Simulation summary

diamond cubic elemental silicon, arsenic substitutional paired with a platinum substitutional, charge 0, spin 1/2, about Cs symmetry, nucleus: Pt with 3 Si at 2.31 to 2.33 Å and 1 As at 2.43 Å, part of the defect and with the most spin / PBEsol on HSE06 geometries / Voronoi atomic spin population ρ: 0.172 electrons